Cd2HfTiO6 (cadmium hafnium titanium oxide) (#146), [0001] axis strained uniaxially by +3% by HSE06+BSE -> refractive index at 589 nm with excitons 2.308